Calculated properties

Task: estimate the r²SCAN+rVV10 result for the band of the Mo-Cl stretch of Cl bonded to Mo (mixed with the skeletal bend at Mo bonded to Cl, two O and Si; one mode per cell) at the reacting site after the step Si-H* + MoO2Cl2 → Si-MoO2Cl* + HCl on Si(111), with one H on each top Si atom (1.2 nm² cell) (remark: the product may have lower forms).
Answer: harmonic frequency 441 cm^-1 and harmonic wavenumber after deuteration (H → D) 441 cm^-1

Task: estimate the PBEsol on HSE06 geometries result for Al on La's site in hexagonal La2O3 [P-3m1] (charge -1, spin 1/2, about Cs symmetry, nucleus: La with 7 O at 2.37 to 2.83 Å, 3.9 Å from the atom with the most spin) (remark: the cell is far too small for this state).
Answer: spin density integrated over the atom's Voronoi cell 0.058 electrons

Q: What does rev-vdW-DF2//r²SCAN+rVV10 give for the reaction Al(CH3)2* + F* + CH4(g) → Al(CH3)3* + HF(g) at a top Al atom (originally bonded to 5 F) on surface site with coordination number 5 on α-AlF₃(011̄2) (1.92 nm² cell) (remark: not checked against measurements; a state may be metastable; includes a rearrangement of the surface)?
A: The reaction energy ΔE for taking up the ligand is 2.80 eV.

Q: What does ωB97M-V//PBE0-D3(BJ) give for the gas-phase reaction Te(CF3)2 → Te(CF3) + CF3 (remark: spin-orbit coupling is treated only roughly)?
A: The bond strength as the dissociation enthalpy at T = 298 K is 211.1 kJ mol⁻¹, the reaction Gibbs free energy at 298 K and 1 bar is 158 kJ mol⁻¹, the reaction Gibbs free energy at 500 K and 1 bar is 120 kJ mol⁻¹ and the reaction Gibbs free energy at 700 K and 1 bar is 83 kJ mol⁻¹.

Q: What does DFT-LDA give for polar orthorhombic (Pca21) Hf0.5Zr0.5O2 with Te on 6.25% of the cation sites (stress-free, one quasi-random Hf15Zr15Te2O64 cell, uniform polarization reversal through the tetragonal structure) (remark: not checked against measurements)?
A: The activation barrier for ferroelectric switching is 68.8 meV per formula unit, the ΔE between final and initial polarization states, E_final − E_initial, with dopants kept on their original sites is 2.4 meV per formula unit and the spontaneous polarization Ps (half the switched charge along c) is 52.7 μC/cm².

Q: What does DD-RSH-CAM give for B(N) in GaN?
A: The distance between B and its nearest neighbor N in the +4 charge state is 1.49 Å, the off-center distance of the B dopant, charge state +4 is 3.05 Å, the distance between B and its nearest neighbor Ga in the 0 charge state is 2.03 Å, the off-center distance of the B dopant, charge state 0 is 0.06 Å, the distance between B and its nearest neighbor Ga in the -1 charge state is 1.99 Å and the off-center distance of the B dopant, charge state -1 is 0.05 Å.

Task: estimate the LAK on r²SCAN geometries result for tellurium-doped InP (F-43m) with a dopant concentration of 7.3×10²⁰ atoms/cm³ (3.7% of the phosphorus replaced) (periodic array of neutral dopants, at the undoped r2SCAN+rVV10 lattice, no spin-orbit coupling) (remark: the same calculation in HSE06 missed its lab check; the sampled k-points may miss some valleys).
Answer: Fermi energy referenced to the VBM 2.424 eV, doping-induced increase in optical bandgap 0.910 eV, optical (conductivity) effective mass of electrons 0.300 m_e and unscreened plasma frequency 1.83 eV

Q: What does optB86b-vdW give for an antiparallel bilayer of H-WTe2 on H-MoTe2 in AbA BaB stacking (sites lettered from the bottom, anions in capitals, strained to a common lattice) (remark: not checked against measurements)?
A: The out-of-plane potential difference (top minus bottom, in vacuum) is 43.6 mV, the in-plane rigid-layer mode frequency is 17.2 cm^-1 and the rigid-layer compressional mode frequency is 25.1 cm^-1.

Q: What does rev-vdW-DF2 with spin-orbit coupling give for a 5-layer stack of BN in Ab Ba Ac Cb Bc stacking (sites lettered from the bottom, anions in capitals) (remark: not checked against measurements)?
A: The valence-band maximum (VBM) energy referenced to the upper vacuum level, at a fraction 0.95 of the path from Γ to K is -5.756 eV, the proportion of the valence-band-edge state localised in layer 1 from the bottom is 63 %, the proportion of the valence-band-edge state localised in layer 2 from the bottom is 37 %, the proportion of the valence-band-edge state localised in layer 3 from the bottom is 1 %, the proportion of the valence-band-edge state localised in layer 4 from the bottom is 0.00 % and the proportion of the valence-band-edge state localised in layer 5 from the bottom is 0.00 %.

Task: estimate the transition-state theory on rev-vdW-DF2//r²SCAN+rVV10 result for (dimethylamino)trimethylsilane adsorbed on bare Cu(111) (0.88 nm² cell, gas at 10 Pa) (remark: this method missed its lab check on desorption).
Answer: log10 θ_mol,eq (fractional, non-reactive) at 250 °C -8.0

Task: estimate the HSE06-D3(BJ)//r²SCAN+rVV10 result for the reaction Ta(NMe2)5 → Ta(NMe2)4* + NMe2* (with one of the surface's OH pulled off it and onto the Ta, so that the unit has no bond to the surface; Ta(NMe2)5 = pentakis(dimethylamido)tantalum) on amorphous HfO₂ film surface with an areal OH density of 6.7/nm² (1.19 nm² cell) (remark: r2SCAN+rVV10 missed its lab check on barriers; a lower, reacted state exists; one patch of a glass that a learned potential made).
Answer: barrier height measured from the adsorbed state 0.96 eV

Q: What does HISS give for amorphous indium gallium zinc oxide (In:Ga:Zn = 1:1:2 in atomic ratio) with interstitial oxygen (at a site where it rests at charge 0 as a peroxide ion, with O bonded to Ga at 1.94 Å, Zn at 1.98 Å, Zn at 2.24 Å, and O bonded to Zn at 2.09 Å, Zn at 2.22 Å) (remark: a learned potential made the glass; not checked against measurements, and a related check on crystals missed; one site in one model)?
A: The (0/2−) charge transition level below the CBM is 1.54 eV and the (0/2−) charge transition level above the VBM is 1.84 eV.

Q: What does DFT (PBEsol) give for PdLi [No. 187] (remark: not checked against measurements)?
A: The electron-phonon mass enhancement parameter λ is 0.143, the λtr (∥ a) is 0.150, the λtr,c is 0.110 and the ωln (log-averaged phonon frequency) is 16.7 meV.

Task: estimate the hybrid DFT (HSE06) result for vacant O site near the boundary between non-crystalline Al₂O₃ and non-crystalline InGa₃Zn₂O₈ (1.2 Å into the amorphous Al2O3 from interface 1, at a site bonded to 2 Al + 1 Ga) (remark: one site in one model; a nearby site is lower; a lower state of another sort isn't counted; includes a wider rearrangement of the stack; not converged with the cell's size; a lower structure may be missing; this method missed its lab check).
Answer: disproportionation energy U_eff for 2 D^q → D^(q+1) + D^(q−1), q = +1 -0.83 eV

Q: What does ωB97M-V/SMD//B3LYP-D4 with no outer waters and a literature proton hydration energy give for the formation of [Ce(C₂O₄)(H₂O)₆]⁺(aq) from [Ce(C₂HO₄)(H₂O)₇]²⁺(aq) with release of H⁺ and H₂O into solution (ligand, in any protonation state: oxalate) (remark: this method missed its lab check; the method's mean absolute error on like measurements is 4.1 log units)?
A: The pKa value at 25 °C is -2.2 and the standard Gibbs energy of reaction (ΔrG°) at 25 °C is -12.7 kJ mol⁻¹.

Q: What does transition-state theory on rev-vdW-DF2//r²SCAN+rVV10 give for the reaction N-H* + Ru(C6H6)(chd) → N-Ru(C6H6)(chd·H)* (Ru(C6H6)(chd) = (benzene)(1,3-cyclohexadiene)ruthenium) at a full inhibitor layer of acetic acid (bound by AcOH + NH2* → C2H3O2* + NH3; 4.3 per nm²) on a-Si₃N₄ with 4.3 NH₂/nm² and 4.3 NH/nm² (1.16 nm² cell, gas at 10 Pa) (remark: not checked against measurements; a spectator ligand has slipped on or left its metal; its edge-sharing tetrahedra may be unusually reactive; one patch of a glass that a learned potential made; the slab has a lower form; with estimated vibrations)?
A: The kB T² d ln k/dT for the reaction from the adsorbed state at 250 °C is 2.05 eV, the lg(k/s⁻¹) for the reaction starting from the adsorbed state, 250 °C is -6.5, the log10 of the backward rate constant (s⁻¹) at 250 °C is 12.1 and the log₁₀ of the forward reaction rate per surface site (s⁻¹) at 250 °C, back reaction ignored is -14.5.

Task: estimate the PBE0-D3(BJ)//ωB97X-D3(BJ) result for the gas-phase dissociative electron attachment e⁻ + SnCl3(dmae) → SnCl2(dmae) + Cl⁻ (dmae: 2-dimethylaminoethoxo) (remark: not checked against measurements).
Answer: thermochemical reaction threshold ΔE(0 K) 0.01 eV

Q: What does CCSD(T)//ωB97X-D3(BJ) give for dissociative electron ionisation of an isolated RuHCl₂ molecule giving neutral RuCl₂, H⁺ and 2 outgoing electrons (remark: not checked against measurements)?
A: The thermochemical reaction threshold ΔE(0 K) is 15.89 eV.

Task: estimate the PBE0-D3(BJ)//ωB97X-D3(BJ) result for the gas-phase dissociative ionization e⁻ + Mg(allyl)2 → Mg(allyl) + allyl⁺ + 2 e⁻ (remark: not checked against measurements).
Answer: thermochemical reaction threshold ΔE(0 K) 10.26 eV

Task: estimate the ωB97M-V//ωB97X-D3(BJ) result for the gas-phase reaction ZrF₄ + HI → ZrF₃I + HF (remark: this method missed its lab check on transition metals' reaction enthalpies).
Answer: heat of reaction ΔH at 298 K 43.1 kJ mol⁻¹, ΔGr at 1 bar and 100 °C 40.4 kJ mol⁻¹, ΔGr at 1 bar and 200 °C 40.0 kJ mol⁻¹, ΔGr at 1 bar and 300 °C 39.5 kJ mol⁻¹ and ΔGr at 1 bar and 400 °C 39.1 kJ mol⁻¹

Q: What does ωB97M-V//ωB97X-D3(BJ) give for the gas-phase dissociative electron attachment e⁻ + GeMe3(NHMe) → GeMe3 + NHMe⁻ (remark: not checked against measurements)?
A: The thermochemical reaction threshold ΔE(0 K) is 3.09 eV.

Q: What does optB88-vdW//rev-vdW-DF2 give for adsorbed CH₄ on Ni–Si-terminated NiSi(010) (lattice constants ordered b < a < c) (remark: the same calculation in rev-vdW-DF2 missed its lab check on binding energies)?
A: The harmonic Gibbs free energy of adsorption at 10 Pa and 200 °C is 0.63 eV, the harmonic Gibbs free energy of adsorption at 10 Pa and 300 °C is 0.78 eV and the harmonic Gibbs free energy of adsorption at 10 Pa and 400 °C is 0.93 eV.

Task: estimate the transition-state theory on rev-vdW-DF2//r²SCAN+rVV10 result for the reaction O-H* + CoCp2 → O-Co(C5H5)* + CpH (CoCp2 = bis(cyclopentadienyl)cobalt) on O-terminated TiN(111) with 1 ML O on the sites of the next N layer and H on 1/3 of the O atoms (0.93 nm² cell, gas at 10 Pa) (remark: this method missed its lab check on sticking probabilities; from a constrained structure, not a true saddle; with estimated vibrations).
Answer: kB T² d ln k/dT for the reaction from the adsorbed state at 250 °C 1.18 eV, lg(k/s⁻¹) for the reaction starting from the adsorbed state, 250 °C 2.2 and log10 γ (γ = reaction probability per collision) at 250 °C -8.1

Q: What does RPBE//rev-vdW-DF2 give for the reaction CH₃NH(a) → CH₂NH(a) + H(a) on RhSi(011) in the MnP structure with Si termination (axes b < a < c)?
A: The energy barrier for the surface reaction from the adsorbed initial state is 1.02 eV.